We ran r2SCAN+rVV10 on the band of the bend of OH bonded to Hf and Si (mixed with the Si-O stretch of OH bonded to Si; bend of OH bonded to Si; the higher in wavenumber of 2 such; 2 modes per cell) at the reacting site before the step Hf-O-H* + InMe3 → Hf-O-InMe2* + CH4 (earlier: HfCl4 binds at O-H and loses Cl as HCl, then H2O replaces the grafted group's Cl with OH, releasing HCl (three times)) on hydroxylated α-cristobalite SiO2(101) (single silanols, 4.9 OH/nm²) (simulation cell of 1.6 nm²) (remark: such values missed their lab check in r2SCAN+rVV10) and found that its harmonic wavenumber of the band's lowest mode is 996 cm-1, its harmonic wavenumber of the band's highest mode is 1015 cm-1, its harmonic wavenumber (as seen by a field normal to the surface) is 996 cm-1 and its harmonic wavenumber (as seen by a field parallel to the surface) is 1005 cm-1.